{"formula": "Al5Rh4Ru", "sg": "P4/mmm", "xc": "optB88-vdW", "near-Fermi-level density of states (DOS, window half-width ≈ 0.2 eV) [states/eV per atom]": 0.222}
{"formula": "HfN5VZr3(110) slab", "sg": "I4mm", "case": "9.0 Å film", "xc": "HSE06", "remark": "not the ground state", "near-Fermi-level density of states (DOS, window half-width ≈ 0.2 eV) [states/eV per atom]": 0.146, "near-EF spin polarization [%]": -32.80, "maximum site-projected spin moment [μ_B]": 2.154}
{"formula": "GeHf2", "sg": "I4/mcm", "xc": "r2SCAN", "near-Fermi-level density of states (DOS, window half-width ≈ 0.2 eV) [states/eV per atom]": 0.364}
{"formula": "AgCuSr(11-20) slab", "sg": "P-6m2", "case": "13.4 Å film", "xc": "mBEEF", "near-Fermi-level density of states (DOS, window half-width ≈ 0.2 eV) [states/eV per atom]": 0.356}
{"formula": "IrSn4", "case": "slab cut parallel to the (100) plane, about 13 Å thick, with Ga for the outermost Sn", "xc": "r2SCAN", "remark": "doubtful", "near-Fermi-level density of states (DOS, window half-width ≈ 0.2 eV) [states/eV per atom]": 0.518}
{"formula": "CaMg2Cu4", "case": "(100) film, about 8 Å thick (on the ordered crystal's own axes), with Ni for the outermost Cu", "xc": "PBEsol", "remark": "doubtful", "near-Fermi-level density of states (DOS, window half-width ≈ 0.2 eV) [states/eV per atom]": 0.716}
{"formula": "Ta4TiW5(110) slab", "sg": "P4/mmm", "case": "6.8 Å film", "xc": "r2SCAN+SOC", "near-Fermi-level density of states (DOS, window half-width ≈ 0.2 eV) [states/eV per atom]": 0.979}
{"formula": "HfMgPdPt(110) slab", "sg": "F-43m", "case": "6.8 Å film", "xc": "HISS", "near-Fermi-level density of states (DOS, window half-width ≈ 0.2 eV) [states/eV per atom]": 0.493}
{"formula": "AgCa2GaN", "sg": "P2_1/m", "xc": "N12", "near-Fermi-level density of states (DOS, window half-width ≈ 0.2 eV) [states/eV per atom]": 0.335}
{"formula": "SrMgZn2Ge2", "case": "(11-20) film, about 9 Å thick (on the ordered crystal's own axes)", "xc": "LDA", "near-Fermi-level density of states (DOS, window half-width ≈ 0.2 eV) [states/eV per atom]": 0.171}
{"formula": "NbNi3", "sg": "R-3m", "case": "(0001) surface, 12.8 Å film", "xc": "r2SCAN+rVV10", "near-Fermi-level density of states (DOS, window half-width ≈ 0.2 eV) [states/eV per atom]": 0.455}
{"formula": "SeSn2Te2", "sg": "R-3m", "case": "free-standing 2D crystal, 2 layers", "xc": "optB86b-vdW", "remark": "doubtful: the k-mesh, or the interpolation on it, may be too coarse", "near-Fermi-level density of states (DOS, window half-width ≈ 0.2 eV) [states/eV per atom]": 0.486}
{"formula": "CuHfRhZn(110) slab", "sg": "F-43m", "case": "4.4 Å film", "xc": "PBEsol", "near-Fermi-level density of states (DOS, window half-width ≈ 0.2 eV) [states/eV per atom]": 0.860}
{"formula": "LaAu3As2", "sg": "P-1", "case": "(100) surface, 8.4 Å film", "xc": "MS1", "near-Fermi-level density of states (DOS, window half-width ≈ 0.2 eV) [states/eV per atom]": 0.220}
{"formula": "SrPdAgSi2", "sg": "I-4m2", "case": "(100) surface, 8.7 Å film", "xc": "r2SCAN", "near-Fermi-level density of states (DOS, window half-width ≈ 0.2 eV) [states/eV per atom]": 0.517}
{"formula": "Al4Co2CuRu(100) slab", "sg": "I4/mmm", "case": "9.8 Å film", "xc": "HSE06", "near-Fermi-level density of states (DOS, window half-width ≈ 0.2 eV) [states/eV per atom]": 0.218, "near-EF spin polarization [%]": 0.41, "maximum site-projected spin moment [μ_B]": 1.649}
{"formula": "Hf2Zr2N3", "sg": "C2/m", "case": "(110) surface, 9.2 Å film", "xc": "r2SCAN", "near-Fermi-level density of states (DOS, window half-width ≈ 0.2 eV) [states/eV per atom]": 0.526}
{"formula": "Ga2LaPdZn(100) slab", "sg": "I-4m2", "case": "8.7 Å film", "xc": "r2SCAN", "near-Fermi-level density of states (DOS, window half-width ≈ 0.2 eV) [states/eV per atom]": 0.503}
{"formula": "F6LiSrZn(11-20) slab", "sg": "P312", "case": "10.3 Å film", "xc": "r2SCAN+D4+SOC", "near-Fermi-level density of states (DOS, window half-width ≈ 0.2 eV) [states/eV per atom]": 0.918}
{"formula": "CuRu3Ta2Ti2(11-20) slab", "sg": "R3m", "case": "8.7 Å film", "xc": "PBEsol", "near-Fermi-level density of states (DOS, window half-width ≈ 0.2 eV) [states/eV per atom]": 0.706}
{"formula": "ordered Hf0.5Zr0.5Zn2", "sg": "Immm", "xc": "PBEsol", "near-Fermi-level density of states (DOS, window half-width ≈ 0.2 eV) [states/eV per atom]": 0.699, "VRH shear modulus G [GPa]": 71.41, "E_VRH [GPa]": 178.7, "ν_VRH": 0.251, "polycrystalline P-wave velocity [km/s]": 4.896, "transverse wave speed cT in a polycrystalline solid [km/s]": 2.822}
{"formula": "Pt2CuZn", "sg": "R-3m", "case": "(11-20) surface, 6.9 Å film", "xc": "HSE06", "near-Fermi-level density of states (DOS, window half-width ≈ 0.2 eV) [states/eV per atom]": 0.478}
{"formula": "Al4Ni5Zr(110) slab", "sg": "P4/mmm", "case": "4.1 Å film", "xc": "N12", "remark": "doubtful", "near-Fermi-level density of states (DOS, window half-width ≈ 0.2 eV) [states/eV per atom]": 0.697}
{"formula": "Ag2Cu5(001) slab", "sg": "I4/mmm", "case": "11.9 Å film", "xc": "HSE06", "near-Fermi-level density of states (DOS, window half-width ≈ 0.2 eV) [states/eV per atom]": 0.220}
{"formula": "Ti4GaAlN2", "sg": "P-6m2", "xc": "r2SCAN", "near-Fermi-level density of states (DOS, window half-width ≈ 0.2 eV) [states/eV per atom]": 0.426}
{"formula": "Co2CsS2(101) slab", "sg": "I4/mmm", "case": "7.1 Å film", "xc": "PBEsol", "near-Fermi-level density of states (DOS, window half-width ≈ 0.2 eV) [states/eV per atom]": 0.657, "maximum site-projected spin moment [μ_B]": 0.000}
{"formula": "Co3Pd(100) slab", "sg": "I4/mmm", "case": "7.2 Å film", "xc": "PBEsol", "near-Fermi-level density of states (DOS, window half-width ≈ 0.2 eV) [states/eV per atom]": 1.200, "near-EF spin polarization [%]": -70.51, "maximum site-projected spin moment [μ_B]": 1.949}
{"formula": "MgGa2", "sg": "P63/mmc", "case": "(0001) surface, 10.2 Å film", "xc": "HISS", "near-Fermi-level density of states (DOS, window half-width ≈ 0.2 eV) [states/eV per atom]": 0.265}
{"formula": "MgRhSi2(010) slab", "sg": "Cmcm", "case": "4.5 Å film", "xc": "r2SCAN", "near-Fermi-level density of states (DOS, window half-width ≈ 0.2 eV) [states/eV per atom]": 0.753}
{"formula": "ordered Mg0.5Cd0.5Te(010) slab", "sg": "C2/m", "case": "6.3 Å film", "xc": "r2SCAN+D4+SOC", "remark": "doubtful", "near-Fermi-level density of states (DOS, window half-width ≈ 0.2 eV) [states/eV per atom]": 0.227}
{"formula": "MoTa", "sg": "I4/mmm", "xc": "PBEsol", "near-Fermi-level density of states (DOS, window half-width ≈ 0.2 eV) [states/eV per atom]": 0.573}
{"formula": "CaGaIrSn(010) slab", "sg": "Cmc2_1", "case": "10.5 Å film", "xc": "r2SCAN", "remark": "doubtful", "near-Fermi-level density of states (DOS, window half-width ≈ 0.2 eV) [states/eV per atom]": 0.478}